Computed values

We ran r2SCAN on interstitial N at the tetragonal WSi$_{2}$(110)/Ti-terminated TiN(111) interface (most favorable segregation site, 1 solute per 0.71 nm², supercell with 4:9 surface cells, rotation angle 0.2°, in-plane strains in TiN of 1.2% and 0.4%) (remark: an idealized interface, with no sites tried inside the TiN) and found that its d$_{min}$(N-Si) at the N solute is 1.75 angstrom, its d$_{min}$(N-Ti) at the N solute is 1.98 angstrom, its d$_{min}$(N-W) at the N solute is 2.17 angstrom, its Bader charge of the N solute is -1.99 e and its Voronoi volume of the N solute is 9.1 Å³.

When N_i at the (011) twin boundary in MnP-type NiSi (most favorable segregation site, 1 solute per 0.66 nm²) is calculated with r2SCAN, the d$_{min}$(N-Si) at the N solute is 1.73 angstrom, the d$_{min}$(N-Ni) at the N solute is 1.92 angstrom, the Bader charge of the N solute is -1.94 e and the Voronoi volume of the N solute is 8.7 Å³.